DFT results

* CaF2 in Fm-3m, O on F's site next to Y on Ca's site, in its lowest form at each charge: HSE06 hybrid DFT (remark: the supercell may bias an open shell's anisotropy; not checked against measurements) ΔE$_f$ (q = +1, E$_F$ = E$_{VBM}$) at a hydrostatic volume change ΔV/V$_0$ = -1.5% 16 meV, ΔE$_f$ (q = +1, E$_F$ = E$_{VBM}$) at a hydrostatic volume change ΔV/V$_0$ = +1.5% -15 meV, formation energy relative to the unstrained crystal at -2% biaxial strain in the (001) plane, most stable orientation, defect charge +1, Fermi energy at the valence band edge 57 meV, formation energy relative to the unstrained crystal at +2% biaxial strain in the (001) plane, most stable orientation, defect charge +1, Fermi energy at the valence band edge 15 meV, ΔE$_{form}$ (-1% strain, uniaxial stress ∥ [110], q = +1, E$_F$ at VBM, most stable orientation) 7 meV, ΔE$_{form}$ (+1% strain, uniaxial stress ∥ [110], q = +1, E$_F$ at VBM, most stable orientation) -3 meV
* zincblende GaAs, Si–vacancy complex (Si$_{Ga}$–V$_{As}$), charge 0, Cs symmetry, local vibrational mode: the highest of 3: r2SCAN meta-GGA vibrational frequency in the harmonic approximation 320 cm-1, ω$_{harm}$ (64-site cell, 1 k-point) 318 cm-1, wavenumber ν̃ in the harmonic approximation (Si-30 replacing Si-28 on the defect's Si site) 312 cm-1
* the gas-phase abstraction Rh(MeCp)(chd) + NH2 → Rh(cyclo[C(CH2)CHCHCHCH])(chd) + NH3, chd: 1,3-cyclohexadiene: ωB97M-V//ωB97X-D3(BJ) κ$_{Eckart}$ (highest TS, 100 °C) 6.8, κ$_{Eckart}$ (highest TS, 200 °C) 3.3, κ$_{Eckart}$ (highest TS, 300 °C) 2.2, κ$_{Eckart}$ (highest TS, 400 °C) 1.8
* hexagonal La$_2$O$_3$(0001) hydroxylated to 10.0 OH groups/nm², Cl atom (in AlClHO; bonded to Al; accepting an H bond from O) of the adsorbed product of the step O-AlMeCl* + H2O → O-AlCl(OH)* + CH4 (earlier: AlMe2Cl monomer binds at O-H and loses Me as CH4), adsorbed at an areal density of 0.83/nm²: r2SCAN+rVV10 (remark: one of several forms of this termination; the surface is metastable, as it has a lower form; the product may have lower forms) internuclear distance of the chlorine-aluminum bond 2.20 Å, H···A distance as acceptor A in O–H···A 2.56 Å, height z (z = 0 at the top heavy atom of the adsorbate-free surface) 2.2 Å
* Co in Fm$\bar{3}$m, #225, atomic chlorine adsorbed on the (111) surface, stepped (332) slab, no reconstruction, step type: B (close-packed, triangular microfacet), terrace width: 11.3 Å, coverage: 1 Cl per 7.3 Å of step, site: fcc hollow at step, Co coordination: 2 edge + 1 terrace: DFT (PBEsol) z − z(unrelaxed step edge) 1.72 Å, lateral offset from the unrelaxed step edge toward the lower terrace -0.51 Å, shortest Cl-Co interatomic distance 2.25 Å
* amorphous indium gallium zinc oxide with an atomic ratio of In:Ga:Zn = 2:3:1, O atom (bonded to 2 In and 1 Ga; 3.00 Å from the defect) at interstitial H (charge +1; as a hydroxyl; nearest metals Ga at 2.5 Å, In at 2.6 Å, In at 2.6 Å, In at 2.8 Å and Zn at 3.2 Å): LAK on r2SCAN geometries (remark: such values missed their lab check; a learned potential made the glass; includes a lasting rearrangement of the glass) electric quadrupole coupling constant C_Q of the O-17 nucleus 4.27 MHz
* TiSi$_2$ in Fddd, #70, vanadium-for-Si substitution, element-rich limits at μ$_i$ = μ$_i$(pure element) or where a vacancy formation energy reaches zero, other compounds neglected: RPBE on r2SCAN geometries (remark: not checked against measurements) V impurity formation energy in the Ti-rich limit, referenced to bulk V 0.39 eV, V impurity formation energy in the Si-rich limit, referenced to bulk V 1.16 eV
* In dangling bond (backed by two P and one O) with Si in place of the In near the interface of Al2O3 on In-terminated InP(001), 0.4 Å into the InP from interface 1, its upper cation-terminated (001) face against Al$_2$O$_3$: HSE06 hybrid DFT (remark: one site in one model; one charge is only metastable; a nearby site is lower; a lower state of another sort isn't counted; this method missed its lab check) trap energy E$_T$ − E$_V$ for the 0/-1 transition, with respect to the InP valence band 2.92 eV